Computed values

RaMn2O4 [P21/m] was studied in r²SCAN, where its antiferromagnetic transition temperature equals 133 K, its magnetic ordering temperature in the mean-field approximation equals 323 K, its Weiss temperature equals -368 K, its magnon bandwidth equals 46 meV and its maximum spin wave speed c_max equals 18 km s⁻¹.

Within r2SCAN with spin–orbit coupling, C2LaMn2 [Fddd] is found to have a MAE density of 0.18 MJ/m³ and a MCA energy of 0.036 meV per magnetic atom.

The 193Ir Mössbauer spectrum of YRuIrGe2 [I-4m2] was studied in r²SCAN, where its QS(Ir) equals 1.24 mm/s, its principal EFG component V_zz at the Ir site equals 8.04 ×10²¹ V/m² and its Ir quadrupolar asymmetry parameter η_Q equals 0.00.

Fe4Rh [R-3m] was studied in r2SCAN with spin–orbit coupling, where its MCA energy equals -0.021 meV per magnetic atom.

Within r2SCAN+rVV10, NiSr2 [C2/m] is found to have a mean atoms-in-molecules (AIM) basin volume for Sr of 37.7 Å³ and a mean atoms-in-molecules (AIM) basin volume for Ni of 34.4 Å³.

CrNi2Pd9 [P4/mmm] was studied in r2SCAN with spin–orbit coupling, where its local orbital moment on Cr for spin quantisation along the c axis equals 0.018 μ_B and its chromium orbital moment m_orb for S ∥ a equals 0.023 μ_B.

Within r²SCAN, Hf6IrTe2 [P-62m] is found to have a principal EFG component V_zz at the Ir site of 29.2 ×10²¹ V/m², an Ir quadrupolar asymmetry parameter η_Q of 0.00, an Ir quadrupolar coupling constant C_Q (absolute value) of 576 MHz and a highest zero-field quadrupole resonance frequency of the Ir nuclei of 288 MHz.

AuCoNSr2 [P4/mmm] was studied in r²SCAN, where its Co quadrupolar coupling constant C_Q (absolute value) equals 15.2 MHz, its highest zero-field quadrupole resonance frequency of the Co nuclei equals 3.25 MHz, its principal EFG component V_zz at the Au site equals -4.97 ×10²¹ V/m², its Au quadrupolar asymmetry parameter η_Q equals 0.00, its Au quadrupolar coupling constant C_Q (absolute value) equals 65.7 MHz and its highest zero-field quadrupole resonance frequency of the Au nuclei equals 32.8 MHz.

AuCu3Ge4Y2 [P-4m2] was studied in r²SCAN, where its principal EFG component V_zz at the Au site equals -4.85 ×10²¹ V/m², its Au quadrupolar asymmetry parameter η_Q equals 0.00, its Au quadrupolar coupling constant C_Q (absolute value) equals 64.2 MHz and its highest zero-field quadrupole resonance frequency of the Au nuclei equals 32.1 MHz.

Ni2In on an aluminum arsenide (110) substrate was studied in r²SCAN, where its specific interfacial energy equals 0.81 J/m².

Within r²SCAN, Au2Ca3Sn4 [C2/m] is found to have a principal EFG component V_zz at the Au site of 22.7 ×10²¹ V/m², an Au quadrupolar asymmetry parameter η_Q of 0.38, an Au quadrupolar coupling constant C_Q (absolute value) of 301 MHz and a highest zero-field quadrupole resonance frequency of the Au nuclei of 154 MHz.

The 193Ir nuclear gamma resonance (NGR) spectrum of Al3IrSc4 [Pmmm] was studied in r²SCAN, where its QS(Ir) equals -2.21 mm/s, its principal EFG component V_zz at the Ir site equals -12.9 ×10²¹ V/m² and its Ir quadrupolar asymmetry parameter η_Q equals 0.84.

Within r²SCAN, MnSb2Yb [P4/nmm] is found to have a first (lowest) plasmon energy of 14.51 eV and a width of the hyperbolic frequency range of 0.03 eV.

Within r2SCAN+rVV10, Cd2Te3Zn [Cc] is found to have a per-axis rms displacement of Cd atoms from equilibrium at 298 K of 0.148 Å, a per-axis rms displacement of Zn atoms from equilibrium at 298 K of 0.136 Å and a per-axis rms displacement of Te atoms from equilibrium at 298 K of 0.123 Å.

The 193Ir nuclear gamma resonance (NGR) spectrum of Al3Cu2Hf3Ir [P-62m] was studied in r²SCAN, where its QS(Ir) equals -2.18 mm/s, its principal EFG component V_zz at the Ir site equals -14.1 ×10²¹ V/m² and its Ir quadrupolar asymmetry parameter η_Q equals 0.00.

I-43d Sc4C3(110) on Pnma GeSe(100) was studied in r2SCAN+rVV10, where its interfacial dipole equals -0.19 eV.

Within r²SCAN, Ca2Si5N8 [Cc] is found to have an upper-bound estimate of the polarization reversal barrier E_b of 264 meV per atom, a polar double-well depth (upper bound) of 66.5 meV per atom, an upper bound on the ideal switching field of 306 MV/cm and an energy difference ΔE (non-polar reference minus polar structure) of 182 meV per atom.

HoSe2Tl [R-3m] was studied in HSE, where its intrinsic thermopower at 900 K equals 392 uV/K.

Within r2SCAN+rVV10, ClH2O2Tm [P2_1/m] (at T = 300 K) is found to have an anharmonic phonon linewidth as a percentage of phonon frequency (weighted by heat capacity) of 1.8.

a copper disulfide (100) (Pa-3) contact to lead sulfide (100) (Fm-3m) was studied in r2SCAN+rVV10 with HSE06 band edges (remark: this method failed a lab check: a barrier's change between two metals on one substrate), where its Φ_Bn equals 0.51 eV.

Within r2SCAN with spin–orbit coupling, In2STe2 [C2/m] is found to have a thermopower of the undoped material at 600 K assuming DOS-proportional scattering of -795 uV/K.

Within r2SCAN with spin–orbit coupling, Fe3Rh5 [Cmmm] is found to have a MAE density of 0.18 MJ/m³, a MCA energy of 0.041 meV per magnetic atom, an anisotropy field of 0.32 T, a magnetic hardness parameter κ of 0.34 and a theoretical (BH)_max of 285 kJ/m³.

Within r²SCAN, Ag2Ba8PdPt [P2/m] is found to have a principal EFG component V_zz at the Pt site of -5.74 ×10²¹ V/m² and a Pt quadrupolar asymmetry parameter η_Q of 0.59.

Al18Mg3Mo2 [Fd-3m] was studied in r²SCAN, where its average net Bader charge per Al atom equals 0.26 e.

The 197Au nuclear gamma resonance (NGR) spectrum of AgAuBa2Mg [P4/nmm] was studied in r²SCAN, where its QS(Au) equals 0.34 mm/s, its principal EFG component V_zz at the Au site equals 3.17 ×10²¹ V/m² and its Au quadrupolar asymmetry parameter η_Q equals 0.00.

Interstitial C in amorphous Si3N4 (mean over sites, Fermi level at the valence band's top, against graphite) was studied in r²SCAN (remark: the same calculation in HSE06 failed its lab check in oxides; a learned potential made the glass), where its E_f (q = +2) equals 1.85 eV, its E_f (q = +1) equals 2.28 eV, its E_f (q = 0) equals 3.01 eV, its E_f (q = -1) equals 4.99 eV and its E_f (q = -2) equals 6.81 eV.

A N_O center in Hf3O12Y4 [P-1] (2i, frac. coords. 0.48 0.12 0.41, growth conditions minimizing the defect's E_form) was studied in r2SCAN with HSE06 band edges, where its formation energy (charge 0, Fermi level at VBM) equals 2.17 eV.

Al3Mn2V3 [Immm] was studied in r²SCAN, where its quadratic spin-wave dispersion coefficient equals 2400 meV Å² and its A_ex equals 34 pJ/m.

2H-molybdenum sulfide selenide [P6_3mc] was studied in HSE06 with spin–orbit coupling, where its intrinsic thermopower at 600 K equals -178 uV/K.

AgAlGeSe4 [I-4] was studied in r2SCAN+rVV10, where its per-axis rms displacement of Ag atoms from equilibrium at 298 K equals 0.158 Å, its per-axis rms displacement of Al atoms from equilibrium at 298 K equals 0.108 Å, its per-axis rms displacement of Ge atoms from equilibrium at 298 K equals 0.107 Å and its per-axis rms displacement of Se atoms from equilibrium at 298 K equals 0.116 Å.

Within r²SCAN, the 193Ir nuclear gamma resonance (NGR) spectrum of FeIr2Rh5 [I4/mmm] is found to have a QS(Ir) of 0.22 mm/s, a principal EFG component V_zz at the Ir site of 1.41 ×10²¹ V/m² and an Ir quadrupolar asymmetry parameter η_Q of 0.00.

Within r²SCAN, Dy3Tb6ThTm2 [C2/m] is found to have an E_above_hull of 47 meV per atom.